{"compound": "tetragonal SrZn₃Ga", "space_group": "I4mm, No. 107", "method": "MS2", "DOS near E_F (about ±0.2 eV) [states/eV per atom]": 0.442}
{"compound": "K2BaMnV2O8", "space_group": "P-3m1", "system": "-1% biaxial strain in the (11-20) plane", "method": "PBEsol+U", "maximum atom-resolved spin moment [μ_B]": 4.559}